First-principles data

When the gas-phase reaction Se(OEt)2 → SeH(OEt) + MeCHO is calculated with transition-state theory on PBE0-D3(BJ) (remark: not checked against measurements), the log10 of the high-pressure rate constant in s⁻¹ (200 °C) is -6.1, the log10 of the high-pressure rate constant in s⁻¹ (300 °C) is -2.7 and the log10 of the high-pressure rate constant in s⁻¹ (400 °C) is -0.3.
When the gas-phase reaction SnEt4 → SnHEt3 + C2H4 is calculated with transition-state theory on ωB97M(2)//PBE0-D3(BJ) (remark: not checked against measurements), the log10 of the high-pressure rate constant in s⁻¹ (200 °C) is -22.2, the log10 of the high-pressure rate constant in s⁻¹ (300 °C) is -15.9 and the log10 of the high-pressure rate constant in s⁻¹ (400 °C) is -11.4.
We ran transition-state theory on ωB97M(2)//PBE0-D3(BJ) on the gas-phase reaction Ti(MeCp)(OiPr)3 → Ti(MeCp)H(OiPr)2 + Me2CO (remark: not checked against measurements) and found that its log10 of the high-pressure rate constant in s⁻¹ (200 °C) is -10.4, its log10 of the high-pressure rate constant in s⁻¹ (300 °C) is -6.2 and its log10 of the high-pressure rate constant in s⁻¹ (400 °C) is -3.3.
We ran transition-state theory on ωB97M-V//PBE0-D3(BJ) on the gas-phase reaction Te(OMe)2 → TeH(OMe) + HCHO (remark: not checked against measurements) and found that its log10 of the high-pressure rate constant in s⁻¹ (200 °C) is -8.8, its log10 of the high-pressure rate constant in s⁻¹ (300 °C) is -5.0 and its log10 of the high-pressure rate constant in s⁻¹ (400 °C) is -2.2.
We ran transition-state theory on CCSD(T)//PBE0-D3(BJ) on the gas-phase reaction ZnCl(NEt2) → ZnHCl + EtN=CHMe (remark: not checked against measurements) and found that its log10 of the high-pressure rate constant in s⁻¹ (200 °C) is -5.9, its log10 of the high-pressure rate constant in s⁻¹ (300 °C) is -2.5 and its log10 of the high-pressure rate constant in s⁻¹ (400 °C) is 0.0.
When the gas-phase reaction MoCpEt(CO)3 → MoCpH(CO)3 + C2H4 is calculated with transition-state theory on ωB97M(2)//PBE0-D3(BJ) (remark: not checked against measurements), the log10 of the high-pressure rate constant in s⁻¹ (200 °C) is -9.3, the log10 of the high-pressure rate constant in s⁻¹ (300 °C) is -5.2 and the log10 of the high-pressure rate constant in s⁻¹ (400 °C) is -2.4.
We ran transition-state theory on PBE0-D3(BJ) on the gas-phase reaction AlMe2(NEt2) → AlMe2(NHEt) + C2H4 (remark: not checked against measurements) and found that its log10 of the high-pressure rate constant in s⁻¹ (200 °C) is -17.7, its log10 of the high-pressure rate constant in s⁻¹ (300 °C) is -12.2 and its log10 of the high-pressure rate constant in s⁻¹ (400 °C) is -8.3.
We ran transition-state theory on PBE0-D3(BJ) on the gas-phase reaction GaMe2(NEtMe) → GaMe2(NHMe) + C2H4 (remark: not checked against measurements) and found that its log10 of the high-pressure rate constant in s⁻¹ (200 °C) is -17.4, its log10 of the high-pressure rate constant in s⁻¹ (300 °C) is -12.0 and its log10 of the high-pressure rate constant in s⁻¹ (400 °C) is -8.2.
We ran transition-state theory on ωB97M(2)//PBE0-D3(BJ) on the gas-phase reaction AsH2Et → AsH + C2H6 (remark: not checked against measurements; the products need a change of spin) and found that its log10 of the high-pressure rate constant in s⁻¹ (200 °C) is -9.1, its log10 of the high-pressure rate constant in s⁻¹ (300 °C) is -5.1 and its log10 of the high-pressure rate constant in s⁻¹ (400 °C) is -2.3.
When the gas-phase reaction ZnH(NEtMe) → ZnH2 + MeN=CHMe is calculated with transition-state theory on CCSD(T)//PBE0-D3(BJ) (remark: not checked against measurements), the log10 of the high-pressure rate constant in s⁻¹ (200 °C) is -4.6, the log10 of the high-pressure rate constant in s⁻¹ (300 °C) is -1.4 and the log10 of the high-pressure rate constant in s⁻¹ (400 °C) is 0.9.
We ran transition-state theory on ωB97M(2)//PBE0-D3(BJ) on the gas-phase reaction InCl2(OMe) → InHCl2 + HCHO (remark: not checked against measurements) and found that its log10 of the high-pressure rate constant in s⁻¹ (200 °C) is -3.1, its log10 of the high-pressure rate constant in s⁻¹ (300 °C) is -0.3 and its log10 of the high-pressure rate constant in s⁻¹ (400 °C) is 1.7.
We ran transition-state theory on PBE0-D3(BJ)//ωB97M-V on the gas-phase reaction NbEt5 → NbHEt4 + C2H4 (remark: not checked against measurements) and found that its log10 of the high-pressure rate constant in s⁻¹ (200 °C) is -0.2, its log10 of the high-pressure rate constant in s⁻¹ (300 °C) is 2.0 and its log10 of the high-pressure rate constant in s⁻¹ (400 °C) is 3.6.
We ran transition-state theory on ωB97M-V//PBE0-D3(BJ) on the gas-phase reaction SiH3(OEt) → SiH2 + EtOH (remark: not checked against measurements) and found that its log10 of the high-pressure rate constant in s⁻¹ (200 °C) is -21.5, its log10 of the high-pressure rate constant in s⁻¹ (300 °C) is -15.4 and its log10 of the high-pressure rate constant in s⁻¹ (400 °C) is -11.0.
We ran transition-state theory on ωB97M-V//PBE0-D3(BJ) on the gas-phase reaction GeH3(SH) → GeH2 + H2S (remark: not checked against measurements) and found that its log10 of the high-pressure rate constant in s⁻¹ (200 °C) is -9.7, its log10 of the high-pressure rate constant in s⁻¹ (300 °C) is -5.6 and its log10 of the high-pressure rate constant in s⁻¹ (400 °C) is -2.7.
When the gas-phase reaction Mo(O)HF2 → MoOF + HF is calculated with transition-state theory on CCSD(T)//ωB97M-V (remark: not checked against measurements; the products need a change of spin), the log10 of the high-pressure rate constant in s⁻¹ (200 °C) is -11.2, the log10 of the high-pressure rate constant in s⁻¹ (300 °C) is -6.8 and the log10 of the high-pressure rate constant in s⁻¹ (400 °C) is -3.8.
We ran transition-state theory on r2SCAN-D4//PBE0-D3(BJ) on the gas-phase reaction SbH2Br → SbH + HBr (remark: not checked against measurements; the products need a change of spin) and found that its log10 of the high-pressure rate constant in s⁻¹ (200 °C) is -7.4, its log10 of the high-pressure rate constant in s⁻¹ (300 °C) is -3.7 and its log10 of the high-pressure rate constant in s⁻¹ (400 °C) is -1.1.
When the gas-phase reaction Si(iBu)Cl3 → SiHCl3 + Me2C=CH2 is calculated with transition-state theory on PBE0-D3(BJ) (remark: not checked against measurements), the log10 of the high-pressure rate constant in s⁻¹ (200 °C) is -18.0, the log10 of the high-pressure rate constant in s⁻¹ (300 °C) is -12.6 and the log10 of the high-pressure rate constant in s⁻¹ (400 °C) is -8.8.
When the gas-phase reaction Si(tBu)4 → SiH(tBu)3 + Me2C=CH2 is calculated with transition-state theory on ωB97M(2)//PBE0-D3(BJ) (remark: not checked against measurements), the log10 of the high-pressure rate constant in s⁻¹ (200 °C) is -28.1, the log10 of the high-pressure rate constant in s⁻¹ (300 °C) is -20.6 and the log10 of the high-pressure rate constant in s⁻¹ (400 °C) is -15.4.
When the gas-phase reaction Ti(NHMe)(OMe)3 → TiH(OMe)3 + HN=CH2 is calculated with transition-state theory on ωB97M(2)//PBE0-D3(BJ) (remark: not checked against measurements; the saddle lies below the separated products), the log10 of the high-pressure rate constant in s⁻¹ (200 °C) is -9.1, the log10 of the high-pressure rate constant in s⁻¹ (300 °C) is -5.3 and the log10 of the high-pressure rate constant in s⁻¹ (400 °C) is -2.6.
We ran transition-state theory on CCSD(T)//PBE0-D3(BJ) on the gas-phase reaction GaH2(NMe2) → GaH3 + MeN=CH2 (remark: not checked against measurements) and found that its log10 of the high-pressure rate constant in s⁻¹ (200 °C) is -4.8, its log10 of the high-pressure rate constant in s⁻¹ (300 °C) is -1.6 and its log10 of the high-pressure rate constant in s⁻¹ (400 °C) is 0.7.
We ran transition-state theory on ωB97M(2)//PBE0-D3(BJ) on the gas-phase reaction InMe2(iPr) → InHMe2 + propene (remark: not checked against measurements) and found that its log10 of the high-pressure rate constant in s⁻¹ (200 °C) is -4.8, its log10 of the high-pressure rate constant in s⁻¹ (300 °C) is -1.8 and its log10 of the high-pressure rate constant in s⁻¹ (400 °C) is 0.3.
We ran transition-state theory on r2SCAN-D4//PBE0-D3(BJ) on the gas-phase reaction BMe2(NMe2) → BHMe2 + MeN=CH2 (remark: not checked against measurements) and found that its log10 of the high-pressure rate constant in s⁻¹ (200 °C) is -13.6, its log10 of the high-pressure rate constant in s⁻¹ (300 °C) is -8.9 and its log10 of the high-pressure rate constant in s⁻¹ (400 °C) is -5.6.
We ran transition-state theory on CCSD(T)//PBE0-D3(BJ) on the gas-phase reaction V(NHMe)4 → VH(NHMe)3 + HN=CH2 (remark: not checked against measurements; the saddle lies below the separated products) and found that its log10 of the high-pressure rate constant in s⁻¹ (200 °C) is -6.5, its log10 of the high-pressure rate constant in s⁻¹ (300 °C) is -2.9 and its log10 of the high-pressure rate constant in s⁻¹ (400 °C) is -0.5.
We ran transition-state theory on r2SCAN-D4//PBE0-D3(BJ) on the gas-phase reaction P(OiPr)3 → P(OH)(OiPr)2 + propene (remark: not checked against measurements) and found that its log10 of the high-pressure rate constant in s⁻¹ (200 °C) is -9.9, its log10 of the high-pressure rate constant in s⁻¹ (300 °C) is -5.8 and its log10 of the high-pressure rate constant in s⁻¹ (400 °C) is -2.8.